Computed values

According to r2SCAN+rVV10 on r2SCAN geometries, one impact of a neutral 25 eV Cl atom on bare Si(100), with buckled dimers (p(2×2)) (incident along the normal, on a line that passes 1.79 Å from Si at the top and 0.84 Å from Si 1.4 Å below the top, slab at 0 K) (remark: not checked against measurements; not converged with the k-mesh; one trajectory, not a mean; too near zero to tell its sign) has a lasting energy change (of the relaxed slab holding the Cl and whatever left it, at rest, over the untouched slab and the free projectile) of -0.52 eV. At the r2SCAN+rVV10 on r2SCAN geometries level, one impact of a neutral 25 eV Ar atom on α-cristobalite SiO2(101) with 2.4 OSiMe3 and 2.4 OH per nm² (incident along the normal, on a line that passes 1.79 Å from H 0.4 Å above the top and 1.19 Å from H 0.1 Å below the top, slab at 0 K) (remark: not checked against measurements; a longer run might end differently; one trajectory, not a mean) shows a lasting energy change (of the relaxed slab and whatever left it, at rest, over the untouched slab and the free projectile) of 0.25 eV.